Calculated properties

Calculations on Rb2GeBr3Cl2I [P1] with rMGGAC yield a strong-absorption edge at α = 10 × 10⁴ cm⁻¹ of 5.514 eV, a reflectivity at 589 nm of 9.907 %, a refractive index n (λ = 589 nm) of 1.891, an extinction coefficient κ (λ = 589 nm) of 0.195, a refractive index n (λ = 193 nm) of 2.059 and an extinction coefficient κ (λ = 193 nm) of 0.665.
With DFT (r2SCAN), we obtain for PtZn7 [No. 225] (+1.5% biaxial strain in the (110) plane) (remark: doubtful: the k-mesh, or the interpolation on it, may be too coarse) a crystal density of 9.502 g/cm³, an average nearest-neighbor distance of 2.672 angstrom, a shortest bond length from Pt to its first coordination sphere of 2.672 angstrom and a strain perpendicular to the (110) plane of -1.265 %.
Calculations on Ta2IrGe2 [No. 127] with vdW-DF2 (remark: doubtful: it includes the strain energy of another functional's geometry) yield a formation enthalpy of 0.2 eV per atom.
With DFT (PBEsol), we obtain for Co3Ga [No. 225] a formation enthalpy of -0.1 eV per atom.